Calculated properties

amorphous In-Ga-Zn oxide (In:Ga:Zn = 1:1:2), In atom (bonded to 5 O; 3.17 Å from the defect) at an O vacancy with one H 2.1 Å away (charge -1; as H on metal; the missing O was bonded to 2 Ga and 1 Zn; the metals nearest to the vacant site are Ga at 1.4 Å, Ga at 1.4 Å, Zn at 2.1 Å, In at 3.1 Å and Zn at 3.1 Å) | r2SCAN meta-GGA (remark: not checked against measurements; a learned potential made the glass; metals trap two of the electrons, and in HSE06 such forms are almost never as stable as charge +1; without the cell's charged background, about 0.2 eV higher per unit of positive charge; with the core hole its sign may differ) | initial-state In 1s binding energy relative to the average for indium in the defect-free film: 0.12 eV | initial-state chemical shift of the In 1s XPS binding energy from the same atom's defect-free value: -0.03 eV
amorphous In-Ga-Zn oxide (In:Ga:Zn = 2:3:1), In atom (bonded to 6 O; 2.92 Å from the defect) at interstitial H (charge +1; as a hydroxyl; nearest metals Ga at 2.3 Å, In at 2.6 Å, In at 2.7 Å, In at 2.9 Å and In at 2.9 Å) | r2SCAN meta-GGA (remark: not checked against measurements; a learned potential made the glass; without the cell's charged background, about 0.2 eV higher per unit of positive charge; with the core hole its sign may differ) | initial-state In 1s binding energy relative to the average for indium in the defect-free film: -0.12 eV | initial-state chemical shift of the In 1s XPS binding energy from the same atom's defect-free value: 0.12 eV
In₂O₃ in the amorphous state, In atom (bonded to 6 O; to 7 O without the defect; 2.32 Å from the defect) at an O vacancy (charge +2; the missing O was bonded to 4 In; nearest metals In at 2.1 Å, In at 2.3 Å, In at 2.6 Å, In at 2.7 Å and In at 3.3 Å) | r2SCAN meta-GGA (remark: not checked against measurements; a learned potential made the glass; without the cell's charged background, about 0.2 eV higher per unit of positive charge; with the core hole its sign may differ) | initial-state In 1s binding energy relative to the average for indium in the defect-free film: -0.10 eV | initial-state chemical shift of the In 1s XPS binding energy from the same atom's defect-free value: 0.15 eV
amorphous indium-zinc oxide (1:5 In:Zn), In atom (with a share of the trapped electrons; neighbours O at 2.11, 2.21, 2.21 and 2.57 Å; nearest metal Zn at 2.55 Å; 3.24 Å from the defect) at interstitial H (charge -1; as a hydroxyl; nearest metals Zn at 2.4 Å, Zn at 2.4 Å, Zn at 2.7 Å, Zn at 2.7 Å and Zn at 3.0 Å) | r2SCAN meta-GGA (remark: not checked against measurements; a learned potential made the glass; it may ionize in a larger cell; metals trap two of the electrons, and in HSE06 such forms are almost never as stable as charge +1; includes a lasting rearrangement of the glass; without the cell's charged background, about 0.2 eV higher per unit of positive charge; with the core hole its sign may differ) | initial-state In 1s binding energy relative to the average for indium in the defect-free film: 0.35 eV | initial-state chemical shift of the In 1s XPS binding energy from the same atom's defect-free value: 0.16 eV
amorphous indium-zinc oxide (5:1 In:Zn), In atom (bonded to 5 O; 3.87 Å from the defect) at an O vacancy holding one H (charge +1; as H on metal; the missing O was bonded to 3 In; nearest metals In at 2.0 Å, In at 2.3 Å, In at 2.3 Å, Zn at 3.0 Å and In at 3.4 Å) | r2SCAN meta-GGA (remark: not checked against measurements; a learned potential made the glass; without the cell's charged background, about 0.2 eV higher per unit of positive charge; with the core hole its sign may differ) | initial-state In 1s binding energy relative to the average for indium in the defect-free film: -0.12 eV | initial-state chemical shift of the In 1s XPS binding energy from the same atom's defect-free value: 0.19 eV
amorphous indium-gallium oxide (1:2 In:Ga), In atom (bonded to 5 O; 2.61 Å from the defect) at an O vacancy holding two H (charge 0; as two H on metals; the missing O was bonded to 2 Ga; nearest metals Ga at 1.7 Å, Ga at 1.9 Å, Ga at 2.6 Å, In at 3.4 Å and In at 3.5 Å) | r2SCAN meta-GGA (remark: not checked against measurements; a learned potential made the glass; includes a lasting rearrangement of the glass; with the core hole its sign may differ) | initial-state In 1s binding energy relative to the average for indium in the defect-free film: 0.61 eV | initial-state chemical shift of the In 1s XPS binding energy from the same atom's defect-free value: 0.19 eV
amorphous In-Ga oxide (In:Ga = 3:1), In atom (neighbours O at 2.07, 2.15, 2.19, 2.29 and 2.32 Å; H at 1.86 Å; nearest metal In at 3.13 Å; 1.86 Å from the defect) at an O vacancy with one H 3.2 Å away (charge -1; as H on metal; the missing O was bonded to 4 In; the metals nearest to the vacant site are In at 1.8 Å, In at 1.8 Å, In at 2.4 Å, In at 3.8 Å and In at 3.8 Å) | r2SCAN meta-GGA (remark: not checked against measurements; a learned potential made the glass; metals trap two of the electrons, and in HSE06 such forms are almost never as stable as charge +1; without the cell's charged background, about 0.2 eV higher per unit of positive charge; with the core hole its sign may differ) | initial-state In 1s binding energy relative to the average for indium in the defect-free film: -0.19 eV | initial-state chemical shift of the In 1s XPS binding energy from the same atom's defect-free value: -0.37 eV
amorphous indium-zinc oxide (1:3 In:Zn), In atom (bonded to 5 O; 3.71 Å from the defect) at an O vacancy (charge +2; the missing O was bonded to 1 In and 3 Zn; nearest metals Zn at 2.2 Å, Zn at 2.2 Å, In at 2.6 Å, Zn at 2.6 Å and Zn at 3.5 Å) | r2SCAN meta-GGA (remark: not checked against measurements; a learned potential made the glass; without the cell's charged background, about 0.2 eV higher per unit of positive charge; with the core hole its sign may differ) | initial-state In 1s binding energy relative to the average for indium in the defect-free film: -0.12 eV | initial-state chemical shift of the In 1s XPS binding energy from the same atom's defect-free value: -0.04 eV
amorphous indium-zinc oxide (1:2 In:Zn), In atom (bonded to 6 O; 2.53 Å from the defect) at interstitial H (charge +1; as a hydroxyl; nearest metals Zn at 2.3 Å, In at 2.5 Å, In at 2.6 Å, In at 2.8 Å and In at 2.9 Å) | r2SCAN meta-GGA (remark: not checked against measurements; a learned potential made the glass; without the cell's charged background, about 0.2 eV higher per unit of positive charge; with the core hole its sign may differ) | initial-state In 1s binding energy relative to the average for indium in the defect-free film: -0.10 eV | initial-state chemical shift of the In 1s XPS binding energy from the same atom's defect-free value: -0.08 eV
amorphous indium-gallium oxide (2:1 In:Ga), In atom (bonded to 5 O; 3.88 Å from the defect) at an O vacancy (charge +2; the missing O was bonded to 2 In and 1 Ga; nearest metals Ga at 2.0 Å, In at 2.0 Å, In at 2.5 Å, In at 3.4 Å and In at 3.4 Å) | r2SCAN meta-GGA (remark: not checked against measurements; a learned potential made the glass; without the cell's charged background, about 0.2 eV higher per unit of positive charge; with the core hole its sign may differ) | initial-state In 1s binding energy relative to the average for indium in the defect-free film: 0.39 eV | initial-state chemical shift of the In 1s XPS binding energy from the same atom's defect-free value: 0.06 eV